Computed values

| Compound | Space group | Case | Functional | Remark | Result |
|---|---|---|---|---|---|
| Zn₅Mn₂ | C2/c | - | PBEsol+DMFT | not the ground state | largest lasting moment of a d shell in the paramagnet 3.114 μB; largest instantaneous moment of a d shell 3.317 μB |
| ordered BaS₀.₂₅Se₀.₇₅ (112̄0) surface | R3̄m | 9.2 Å film | HISS | doubtful: it includes the strain energy of another functional's geometry | surface energy 0.7 J/m² |
| Nb₇Ta₂ | C2/m | W substituting for Nb (W_Nb) (site 1 of 4), 1 in 28 | r2SCAN | - | substitution energy -0.1 eV |
| Ga₄In₇Sr₃ | P1̄ | - | r²SCAN+SOC | - | density of states within about 0.4 eV of the Fermi level 0.324 states/eV per atom |
| BaAg2O2 | I41/amd | - | MS2 | doubtful: it includes the strain energy of another functional's geometry | formation energy -1.2 eV per atom |
| AlGa₄InP₆ | Pmm2 | Si substituting for Ga (Si_Ga) (site 2 of 4), 1 in 8 | PBEsol | - | substitution energy 1.2 eV |
| Na3LiWO5 | P-1 | (110) surface, 8.7 Å film | PBEsol | - | ionization potential 5.0 eV |
| Mn₁₂Ge₂SnSi | Fm3̄ | - | HSE06 | - | calculated band gap 0.0 eV |
| Cr3Si-type PtNb₃ | - | Cu substituting for Pt (Cu_Pt), 1 in 8 | HSE06 | - | substitution energy 2.1 eV |
| NiRh₂Mg | I4̄m2 | - | HSE06 | - | density of states within about 0.2 eV of the Fermi level 0.504 states/eV per atom; mean Fermi velocity 3.295 10⁵ m/s |
| Al₇Ag₂LaCa₂ | R3̄m | - | HSE06 | doubtful: it includes the strain energy of another functional's geometry | energy of mixing from Ca3Ag2Al7 and La3Ag2Al7 in the R-3m structure -1.557 meV/atom |
| InTi₅ (010) surface | Amm2 | 5.9 Å film | LDA | doubtful: it includes the strain energy of another functional's geometry | surface energy 1.7 J/m² |